Calculated properties

GGA-PBEsol predicts that Fe incorporated on the Co sublattice (site 4 of 9) in Co9Pd5 (space group P3m1) (with 11.1% iron) has an electronic DOS in a window of about ±0.4 eV centered on the Fermi energy of 1.058 states/eV per atom, a spin polarisation near the Fermi level of -59.77 %, a total magnetic moment per cell of 18.11 μB and a largest atomic spin magnetic moment of 2.610 μB. GGA-PBEsol predicts that WSiC2 (space group P63mc) has an electronic DOS in a window of about ±0.4 eV centered on the Fermi energy of 0.445 states/eV per atom. GGA-PBE predicts that Pb incorporated on the Mg sublattice (next to 12 Mg) in LiMg2 (space group P-3m1) (on 1 of 16 sublattice sites) (remark: doubtful) has an electronic DOS in a window of about ±0.4 eV centered on the Fermi energy of 0.392 states/eV per atom. r2SCAN meta-GGA predicts that Pb incorporated on the Zr sublattice in ordered Hf0.5Zr0.5N (space group R-3m) (on 1 of 7 sublattice sites) has an electronic DOS in a window of about ±0.4 eV centered on the Fermi energy of 0.268 states/eV per atom. GGA-PBEsol predicts that Cr incorporated on the W sublattice (3-fold site) in W3AlC2 (space group P63/mmc) (with 5.56% chromium) has an electronic DOS in a window of about ±0.4 eV centered on the Fermi energy of 0.614 states/eV per atom. PBE+D3(BJ) predicts that a neutral Te vacancy defect (site 4 of 4) in HfSTe (space group P3m1) (36 atoms per supercell) has an electronic DOS in a window of about ±0.4 eV centered on the Fermi energy of 0.355 states/eV per atom. GGA-PBE predicts that Nb (remark: doubtful) has an electronic DOS in a window of about ±0.4 eV centered on the Fermi energy of 1.395 states/eV per atom. rVV10 predicts that TaWS4 (space group P-6m2) has an electronic DOS in a window of about ±0.4 eV centered on the Fermi energy of 0.333 states/eV per atom. DFT-LDA gives Pd2Si (space group P31m) an electronic DOS in a window of about ±0.4 eV centered on the Fermi energy of 0.216 states/eV per atom. GGA-PBEsol predicts that a neutral Zr vacancy defect (site 2 of 4) in Hf4Zr4C3N5 (space group P1) (32 atoms per supercell) has an electronic DOS in a window of about ±0.4 eV centered on the Fermi energy of 0.208 states/eV per atom. GGA-PBE gives ScAg2 (space group I4/mmm) an electronic DOS in a window of about ±0.4 eV centered on the Fermi energy of 0.437 states/eV per atom. r2SCAN meta-GGA gives As incorporated on the S sublattice (next to 1 Nb and 2 Ta) in a sheet of ordered Ta0.75Nb0.25S2 (on 1 of 24 sublattice sites) an electronic DOS in a window of about ±0.4 eV centered on the Fermi energy of 0.548 states/eV per atom.